DFT results

Task: estimate the r2SCAN result for tetragonal NbRh [P4/mmm].
Answer: interband ε2 (0.5 eV) 41, interband ε2 (0.75 eV) 28, interband ε2 (1 eV) 21, interband ε2 (1.25 eV) 17, interband ε2 (1.5 eV) 20 and interband ε2 (2 eV) 37

Q: What does r2SCAN give for tetragonal PdPtCuSn [I4̄m2]?
A: The interband ε2 (3 eV) is 11 and the interband ε2 (5 eV) is 7.4.

Q: What does r2SCAN+rVV10 give for monoclinic TiSnSe₄ [P2/m]?
A: The interband ε2 (3 eV) is 5.1 and the interband ε2 (5 eV) is 8.6.

Task: estimate the r2SCAN result for tetragonal Ba₂Cu₃ZnGe₄ [P4̄m2].
Answer: interband ε2 (0.5 eV) 54, interband ε2 (0.75 eV) 30, interband ε2 (1 eV) 23, interband ε2 (1.25 eV) 17, interband ε2 (1.5 eV) 13 and interband ε2 (2 eV) 8.6

Q: What does r2SCAN give for cubic ScRhIrAl [F4̄3m]?
A: The interband ε2 (3 eV) is 9.1 and the interband ε2 (5 eV) is 17.

Task: estimate the r2SCAN result for BaPd4Ga8 [I4/mmm].
Answer: interband ε2 (0.5 eV) 76, interband ε2 (0.75 eV) 57, interband ε2 (1 eV) 46, interband ε2 (1.25 eV) 33, interband ε2 (1.5 eV) 29 and interband ε2 (2 eV) 26

Q: What does r2SCAN give for rhombohedral Sc₂SbS [R3̄m]?
A: The interband ε2 (0.5 eV) is 15, the interband ε2 (0.75 eV) is 12, the interband ε2 (1 eV) is 12, the interband ε2 (1.25 eV) is 17, the interband ε2 (1.5 eV) is 12 and the interband ε2 (2 eV) is 10.

Task: estimate the r2SCAN+rVV10 result for Hg2TlBr [Cmcm].
Answer: interband ε2 (3 eV) 13 and interband ε2 (5 eV) 6.2

Task: estimate the r2SCAN result for tetragonal Zr₈RhPd₃ [P4/mmm].
Answer: interband ε2 (0.5 eV) 47, interband ε2 (0.75 eV) 43, interband ε2 (1 eV) 41, interband ε2 (1.25 eV) 30, interband ε2 (1.5 eV) 31 and interband ε2 (2 eV) 27

Q: What does r2SCAN give for orthorhombic Nb₃CuC [Cmcm]?
A: The interband ε2 (3 eV) is 13 and the interband ε2 (5 eV) is 11.

Q: What does r2SCAN give for LaPd2Zn2 [I4/mmm]?
A: The interband ε2 (3 eV) is 11 and the interband ε2 (5 eV) is 5.6.

Task: estimate the r2SCAN result for tetragonal SrCu₄In₂ [I4/mcm].
Answer: interband ε2 (3 eV) 11 and interband ε2 (5 eV) 4.8

Task: estimate the r2SCAN result for orthorhombic ErPd₂Si [Pnma].
Answer: interband ε2 (0.5 eV) 47, interband ε2 (0.75 eV) 35, interband ε2 (1 eV) 27, interband ε2 (1.25 eV) 27, interband ε2 (1.5 eV) 27 and interband ε2 (2 eV) 23

Task: estimate the r2SCAN result for monoclinic Ca₃Rh₂As₄ [C2/m].
Answer: interband ε2 (3 eV) 8.1 and interband ε2 (5 eV) 7.2

Task: estimate the r2SCAN result for monoclinic Y₃Ni₂Zn₄ [C2/m].
Answer: interband ε2 (3 eV) 6.7 and interband ε2 (5 eV) 5.8

Q: What does r2SCAN give for tetragonal Ca₂Au₄Zn₃Ge [P4̄m2]?
A: The interband ε2 (0.5 eV) is 91, the interband ε2 (0.75 eV) is 55, the interband ε2 (1 eV) is 51, the interband ε2 (1.25 eV) is 41, the interband ε2 (1.5 eV) is 35 and the interband ε2 (2 eV) is 17.